DFT results

Formula; System; Theory; Remark; Dissociation energy at 0 K [eV]
gas-phase dissociation Ge(OH)(dmamp)⁻ (rearranged) → Ge(dmamp)⁻ (rearranged) + OH; dmamp: 1-dimethylamino-2-methyl-2-propoxo; ωB97M-V//ωB97X-D3(BJ); "not checked against measurements; the ion is at best metastable; a dipole-bound anion wouldn't show in this basis"; 3.99
gas-phase fragmentation [S3]⁺ (rearranged structure) → S⁺ + S2; parent molecule: trisulfur; ωB97M-V//ωB97X-D3(BJ); not checked against measurements; 3.92
gas-phase dissociation La(OMe)⁺ → La + OCH3⁺ (rearranged); -; ωB97M-V//ωB97X-D3(BJ); "not checked against measurements; an atom's spin-orbit lowering may be too small"; 6.80
formation of the H⁺ fragment ion from gaseous InH(OH2)⁺ by neutral loss of In(OH2); -; ωB97M-V//ωB97X-D3(BJ); not checked against measurements; 8.87